{"formula": "Cu(111)/LiTaO3(11−20) (lithium niobate structure)", "xc": "r2SCAN+rVV10 with HSE06 band edges", "electron barrier [eV]": 1.20}
{"formula": "CaLaN4", "sg": "No. 5", "xc": "DFT (r2SCAN)", "daylight through a 10 nm film [%]": 75}
{"formula": "Se2S", "sg": "No. 1", "case": "absolute temperature 300 K", "xc": "r2SCAN+rVV10", "cubic forces at classical thermal displacements percent of harmonic": 20, "four phonon percent of heat carrying phonons scattering": 21, "tunnelling percent of conductivity": 17}
{"formula": "Y4CTe2", "sg": "C2/m", "xc": "r2SCAN+rVV10", "calculated band gap with spin-orbit coupling [eV]": 0.00}
{"formula": "CrFe2SnC", "sg": "No. 12", "xc": "r2SCAN+SOC", "orbital moments (spins along b, Cr) [μB]": -0.010, "orbital moments (spins along b, Sn) [μB]": 0.004, "orbital moments (spins along [1 0 0.28], Cr) [μB]": -0.013, "orbital moments (spins along [1 0 0.28], Fe) [μB]": 0.055, "orbital moments (spins along [1 0 0.28], Sn) [μB]": -0.003}
{"formula": "Ca2Pt6B", "sg": "Fm-3m", "xc": "DFT (r2SCAN)", "field gradient Vzz (Pt) [×10²¹ V/m²]": -9.41, "field gradient's asymmetry (Pt)": 0.00}
{"formula": "La2PtTe", "sg": "P63/mmc", "xc": "r2SCAN+rVV10", "field gradient Vzz (Pt) [×10²¹ V/m²]": -7.15, "field gradient's asymmetry (Pt)": 0.00}
{"formula": "Ni4Rh4Pt", "sg": "No. 139", "xc": "DFT (r2SCAN)", "field gradient Vzz (Pt) [×10²¹ V/m²]": 6.94, "field gradient's asymmetry (Pt)": 0.00}